[DFT (r2SCAN)] CaY3Se4 (Cmmm): interband ε2 (3 eV) = 0.93, interband ε2 (5 eV) = 6.2
[DFT (r2SCAN)] Al₈Mo₂W (C2/m, monoclinic): interband ε2 (3 eV) = 20, interband ε2 (5 eV) = 17
[DFT (r2SCAN)] Bi₂Pd₃As (Cmc2₁, orthorhombic): interband ε2 (0.5 eV) = 85, interband ε2 (0.75 eV) = 71, interband ε2 (1 eV) = 53, interband ε2 (1.25 eV) = 45, interband ε2 (1.5 eV) = 36, interband ε2 (2 eV) = 25
[DFT (r2SCAN)] AlW₂Ge₃ (P4mm, tetragonal): interband ε2 (0.5 eV) = 23, interband ε2 (0.75 eV) = 14, interband ε2 (1 eV) = 12, interband ε2 (1.25 eV) = 10, interband ε2 (1.5 eV) = 11, interband ε2 (2 eV) = 21
[DFT (r2SCAN)] SnIrY₃ (Cmcm, orthorhombic): interband ε2 (3 eV) = 11, interband ε2 (5 eV) = 7.5
[DFT (r2SCAN)] GaCu₃La₂ (Pmm2, orthorhombic): interband ε2 (0.5 eV) = 115, interband ε2 (0.75 eV) = 64, interband ε2 (1 eV) = 46, interband ε2 (1.25 eV) = 27, interband ε2 (1.5 eV) = 22, interband ε2 (2 eV) = 9.7
[DFT (r2SCAN)] ScCoB (Pnma): interband ε2 (3 eV) = 12, interband ε2 (5 eV) = 8.1
[DFT (r2SCAN)] AuRhLa₂ (Amm2, orthorhombic): interband ε2 (3 eV) = 12, interband ε2 (5 eV) = 6.9